1. B5N2P3 (Imm2): PBEsol (remark: doubtful) directionally averaged hole effective mass (harmonic mean) 0.294 m₀
2. monoclinic Mo$_{3}$WO$_{12}$ (No. 6), +5.4% [100]/[001] shear strain: PBE directionally averaged hole effective mass (harmonic mean) 1.817 m₀
3. rock-salt BaS (Fm-3m), +1.5% biaxial strain in the (001) plane: PBEsol directionally averaged hole effective mass (harmonic mean) 0.528 m₀, energy difference ΔE with respect to the unstrained lattice 4.794 meV per atom, mean in-plane normal stress in the tension-positive convention 1.570 GPa
4. PbTiO2Se (P4mm): mBJ directionally averaged hole effective mass (harmonic mean) 0.568 m₀
5. tetragonal Al$_{2}$GaScN$_{4}$ (No. 111): PBEsol directionally averaged hole effective mass (harmonic mean) 2.646 m₀, Hill-averaged shear modulus G$_{H}$ 76.94 GPa, Hill-averaged Young's modulus 202.0 GPa, elastic stiffness c11 238.0 GPa, elastic stiffness c12 147.7 GPa
6. Sn$_{3}$TiS$_{8}$, free-standing 2D crystal: PBEsol directionally averaged hole effective mass (harmonic mean) 0.299 m₀
7. Na4Br3Cl (Pm-3m), at 1.5 GPa: PBEsol directionally averaged hole effective mass (harmonic mean) 0.952 m₀
8. trigonal Cd$_{6}$S$_{2}$Se$_{3}$Te (No. 157): PBE+D3 directionally averaged hole effective mass (harmonic mean) 0.234 m₀